First-principles data

formula; space group; case; theory; remark; calculated widest gap in the density of states around EF [eV]; calculated gap between the highest occupied and lowest unoccupied levels [eV]
ordered AlTe₀.₅Se₀.₅; P3m1; substitutional iodine impurity at the tellurium site (I_Te) (site 1 of 2), 1 in 8; rev-vdW-DF2; doubtful: the moment doesn't fit the electron count, so bands are partly filled on this k-mesh; 0.363; 0.000